Simulation summary

compound & space group & method & theoretical bandgap [eV] \\
\hline
ordered Hg0.25Cd0.75Se & Pmn2_1 & hybrid DFT (HSE06) & 1.14 \\
Au1 Cl2 Tl1 & R-3m & hybrid DFT (HSE06) & 3.28 \\